InGaAl2P4 (Pmm2, #25), gallium-site ruthenium, sublattice concentration 1/4
functional: GAM
M_tot per cell: 0.998 Bohr magnetons
max. atomic spin moment ms: 0.485 Bohr magnetons

Ti4Nb3VN8 (Cm, #8), titanium-site molybdenum (site 3 of 4), sublattice concentration 1/12
functional: DFT (PBEsol)
ΔE_sub: 3.2 eV

Mg2CdZn4O7 (Cm), neutral Cd interstitial, 28-atom cell
functional: HSE12s
calculated max. energy gap near EF: 2.281 eV
calculated gap between the highest occupied and lowest unoccupied levels: 2.281 eV

RbSb2 (C2/m), (110) surface, 8.0 Å film
functional: DFT (PBEsol)
valence band maximum below the vacuum level: 3.2 eV

NaCl-type plutonium monotelluride(110), 4.3 Å slab
functional: DFT (PBEsol)
work function Φ: 3.4 eV

nickel monosilicide (Pmmn, #59), nickel-site iron, sublattice concentration 1/16
functional: HSE06 hybrid DFT
electronic density of states near the Fermi level (within about 0.4 eV): 0.162 states/eV per atom

VNbO4 (Pmma, #51)
functional: r2SCAN meta-GGA
electronic density of states near the Fermi level (within about 0.4 eV): 0.340 states/eV per atom
spin polarisation near the Fermi level: 64.23 %
max. atomic spin moment ms: 1.248 Bohr magnetons

Y2Ru3CoSi4 (P-4m2), Fe substituting for Co, 1 in 4
functional: AM05
electronic density of states near the Fermi level (within about 0.4 eV): 0.522 states/eV per atom

YMg7C8N16 (P2/m, #10), two solute atoms far from each other
functional: DFT-LDA
remark: doubtful: it includes the strain energy of another functional's geometry
pair association energy (negative favors association): -0.038 eV

Ba3MgO (Pm-3m, #221), magnesium-site lithium, sublattice concentration 1/8
functional: r2SCAN meta-GGA
lattice parameter a: 5.594 Å
avg. dopant–NN distance (12 neighbors): 3.977 Å
relative change in mean atomic volume: 0.240 %

Ta2Sn3Se10 (P-1, #2), neutral selenium on the tin site (site 2 of 2), 30-atom simulation cell
functional: vdW-DF-cx
electronic density of states near the Fermi level (within about 0.4 eV): 0.267 states/eV per atom

VIrCoAl (F-43m, #216)
functional: r2SCAN meta-GGA
electronic density of states near the Fermi level (within about 0.4 eV): 0.388 states/eV per atom
max. atomic spin moment ms: 1.582 Bohr magnetons

PdZn5 (P-62m, #189)
functional: r2SCAN meta-GGA
lattice parameter a: 4.737 Å
length of lattice vector c: 4.298 Å
mass per unit volume: 8.616 g/cm3
average nearest-neighbor distance: 2.666 Å
separation of the closest pair of atoms: 2.665 Å

Na2ThF6 (P321, #150), fluorine-site chlorine (3-fold site), sublattice concentration 1/18
functional: r2SCAN+D3(BJ)-ATM
ΔE_sub: 2.2 eV

GeSb2Se4 (R3m, #160)
functional: vdW-DF-C09
calculated max. energy gap near EF: 0.271 eV
calculated gap between the highest occupied and lowest unoccupied levels: 0.271 eV

YPt2Al(11-20) (P63/mmc, #194), 10.8 Å slab
functional: GAM
calculated band gap Eg: 0.0 eV